Ta₅W₃ (space group P4/mmm), (110)-oriented surface, 9.1 Å slab | r2SCAN+SOC | surface energy 2.91 J/m²
Cl₆CsMnV (space group P312), (11-20)-oriented surface, 12.6 Å slab | r2SCAN+rVV10 (remark: doubtful: it includes the strain energy of another functional's geometry) | surface energy 0.18 J/m²
IrNb₂Si₂ (space group P4/mbm), (100)-oriented surface, 12.2 Å slab | DFT-HSE06 (remark: doubtful: it includes the strain energy of another functional's geometry) | surface energy 2.51 J/m²
KCd2F5 (space group Immm), (100) surface, 7.0 Å film | SevenNet-0 (machine-learned potential) | surface energy 0.31 J/m²
Al₃NiRh₂ (space group P4/mmm), (110)-oriented surface, 8.4 Å slab | DFT-HSE06 (remark: doubtful: it includes the strain energy of another functional's geometry) | surface energy 1.85 J/m²
Ga₂Pt₂Zn (space group P4/mbm), (100)-oriented surface, 6.9 Å slab | DFT-HSE06 (remark: doubtful: it includes the strain energy of another functional's geometry) | surface energy 1.55 J/m²
Cd₂S₂Se₃Zn₃ (space group Imm2), (100)-oriented surface, 8.0 Å slab | PET-OMAD-S+D3(BJ) (machine-learned potential) | surface energy 0.63 J/m²
GeIr₆Zn₅ (space group Cmmm), (010)-oriented surface, 12.7 Å slab | DFT-HSE06 (remark: doubtful: it includes the strain energy of another functional's geometry) | surface energy 2.01 J/m²